{"formula": "hydroxylated monoclinic ZrO2(001), with 7.5 bridging OH per nm²", "case": "etch step *Zr + *OH + HCl(g) + H2O(g) → *Zr-Cl + H2O(g) + H2O(g) (HCl turning OH into H2O, with H2O as the proton's relay), 1.07 nm² cell", "xc": "r2SCAN+rVV10", "r(Zr–Cl) (newly formed bond, product) [Å]": 2.55}